DFT results

Formula	System	Method	Remark	Result
SiO2 (amorphous, F coverage 4.1 nm⁻²)	etch step (*O)3SiF + HCl(g) → (*O)2SiClF + *OH (HCl breaking the Si-O back bond), at the silicon atom that originally has one 1.56 Å Si-F bond and 1.61, 1.62 and 1.64 Å Si-O bonds, losing the 1.64 Å bond, 1.45 nm² per cell	transition-state theory on RPBE//r2SCAN+rVV10	r2SCAN+rVV10 missed its lab check on barriers; one patch of a glass that a learned potential made; one site of one small amorphous model; the surface is metastable, as it has a lower form	log10 of the rate of crossing the barrier in s⁻¹ (from the gas at 1 Torr, per free site, 25 °C) -24.6; log10 of the rate of crossing the barrier in s⁻¹ (from the gas at 1 Torr, per free site, 250 °C) -13.1; log10 of the rate of crossing the barrier in s⁻¹ (from the gas at 1 Torr, per free site, 600 °C) -6.8
Ge(111) with a single hydrogen atom chemisorbed on each first-layer germanium atom	etch step (*Ge)GeH2(OH) + HCl(g) → *GeH + GeH2Cl(OH)(g) (HCl breaking the last Ge-Ge back bond), 1.25 nm² surface cell	transition-state theory on r2SCAN+rVV10	this method missed its lab check on barriers	log10 of the rate of crossing the barrier in s⁻¹ (from the gas at 1 Torr, per free site, 25 °C) -16.6; log10 of the rate of crossing the barrier in s⁻¹ (from the gas at 1 Torr, per free site, 250 °C) -8.3; log10 of the rate of crossing the barrier in s⁻¹ (from the gas at 1 Torr, per free site, 600 °C) -3.8; log10 of the rate constant of crossing the barrier in s⁻¹ (from the adsorbed state, 25 °C) -13.4; log10 of the rate constant of crossing the barrier in s⁻¹ (from the adsorbed state, 250 °C) -2.5; log10 of the rate constant of crossing the barrier in s⁻¹ (from the adsorbed state, 600 °C) 3.3
otherwise H-saturated Si(001)(2×1) containing rebonded SB steps	reaction SiH3Cl(g) → SiH2Cl* + H* (dissociative adsorption) at the two atoms of the upper terrace's last dimer (bare Si and bare Si), 4.73 nm² surface cell	transition-state theory on rev-vdW-DF2//r2SCAN+rVV10	r2SCAN+rVV10 missed its lab check on barriers	log10 of the rate of crossing the barrier in s⁻¹ (from the gas at 1 Torr, per free site, 400 °C) 1.2; log10 of the rate of crossing the barrier in s⁻¹ (from the gas at 1 Torr, per free site, 600 °C) 1.4; log10 of the rate of crossing the barrier in s⁻¹ (from the gas at 1 Torr, per free site, 800 °C) 1.5; log10 of the rate of crossing the barrier in s⁻¹ (from the gas at 1 Torr, per free site, 1000 °C) 1.7; log10 of the rate constant of crossing the barrier in s⁻¹ (from the adsorbed state, 400 °C) 8.8; log10 of the rate constant of crossing the barrier in s⁻¹ (from the adsorbed state, 600 °C) 9.3